Computed values

Calculations on the (110) surface of Ti3MoNi2 in P4/mmm (6.6 Å film) with PET-OMat-S (machine-learned potential) yield an E_surf of 1.98 J/m2.
Calculations on Fe2BiSbO8 in Immm with PBEsol+U (remark: not the ground state; doubtful: it includes the strain energy of another functional's geometry) yield a mixing energy relative to FeBiO4 and FeSbO4 in the Cmmm structure of 5.836 meV atom⁻¹.
With optB88-vdW, we obtain for the (001) surface of Au6CuIn2 in P42/mnm (8.0 Å film) (remark: doubtful) an average DOS within approximately ±0.2 eV of the Fermi level of 0.438 states/eV per atom.
With hybrid DFT (HSE06), we obtain for the (010) TeO2 surface in Fdd2 (10.6 Å thick layer) an E_surf of 0.42 J/m2.
With PET-MAD-S 1.6 (machine-learned potential), we obtain for Cs2Te3 in Immm a volume of 43.9 Å3/atom.
With DFT (PBEsol), we obtain for the (001) surface of TiW2 in I4/mmm (9.5 Å film) an E_surf of 4.62 J/m2.
With vdW-DF-cx, we obtain for HfN in P63/mmc (remark: doubtful: it includes the strain energy of another functional's geometry) a heat of formation of -2.12 eV/atom. In the lab, HfN (B1, Fm-3m) shows a formation enthalpy of -88.2 kcal/mol (298 K).
With optPBE-vdW, we obtain for the (10-10) Hf2Co3Ge surface in P63/mmc (12.9 Å thick layer) a calculated band-gap energy of 0.00 eV.
With DFT (PBEsol), we obtain for a neutral Ti vacancy (VTi) (site 3 of 3) in Ti3GaC in Cmmm (simulation box of 30 atoms) an average DOS within approximately ±0.4 eV of the Fermi level of 0.699 states/eV per atom.
With PET-OMat-S (machine-learned potential), we obtain for RuPtNiAl3 in P4mm an elastic constant C44 of 96.41 GPa, a Poisson's ratio (Hill) of 0.293, a longitudinal acoustic velocity (polycrystalline average) of 5.704 km s⁻¹, a polycrystalline transverse sound velocity of 3.086 km s⁻¹ and a θD from the mean sound velocity of 431.4 K.
Calculations on Sr6As2PAt3 in C2/m with DFT (r2SCAN) yield a mean separation ⟨d⟩ between phosphorus and its 6 closest neighbors of 3.044 Å and a mean separation ⟨d⟩ between arsenic and its 6 closest neighbors of 3.093 Å.
With HISS+SOC, we obtain for the (110) Bi2OSF2 surface in Pmc21 (10.3 Å thick layer) (remark: doubtful: it includes the strain energy of another functional's geometry) an E_surf of 0.30 J/m2.
With PET-OMAD-S (machine-learned potential), we obtain for the (001) Ba2GaSe surface in Cmcm (9.0 Å thick layer) an E_surf of 0.52 J/m2.
With DFT (r2SCAN), we obtain for a Ta-for-vanadium substitution (Ta_V) in V3Te in Pm-3n (1 out of 24) a unit-cell edge length a of 4.902 Å, a doped-site bond distance d_avg, averaged over the 14 nearest neighbours of 2.869 Å and a change in average atomic volume of 1.187 %.
Calculations on PbGe3STe3 in Cm with WC yield a volume of 26.0 Å3/atom.
With PET-OMat-S (machine-learned potential), we obtain for RbSnCl3 in Amm2 (remark: doubtful: it relaxed to a cell whose proportions differ from the given one's by over 8%) a volume of 38.7 Å3/atom.